{"compound": "interstitial H in non-crystalline In-Ga oxide of metal ratio In:Ga = 2:1", "system": "Fermi level at the conduction band edge, relative to ½H₂", "method": "DFT-r2SCAN", "remark": "a learned potential made the glass; the activation energy is too high, to judge by measurements", "standard deviation among samples of the sum E_f(most stable site) + long-range Em, charge +1 [eV]": 0.07}
{"compound": "gallium nitride", "system": "calcium on the gallium site, N↑ − N↓ equivalent to 1 μB at q = 0 and 0 μB at q = -1", "method": "r2SCAN + one-dimensional multiphonon theory with HSE06 coupling", "remark": "from an extrapolated curve; near or past the s-wave limit, so it only shows fast capture; such values missed their lab check badly, and real capture can be far faster", "direct MPE hole capture cross section at 300 K (initial charge -1) [cm²]": 1.3e-13}